Computed values

DD-PBE0 on HSE06 geometries predicts that a substitutional Zr impurity at the Hf site paired with a substitutional W impurity at the Hf site in monoclinic HfO2 (charge 0, spin 1, about C1 symmetry, nucleus: Hf with 7 O at 2.04 to 2.25 Å, 3.42 Å from the atom with the most spin) has a net spin within the atom's Voronoi cell of 0.006 electrons.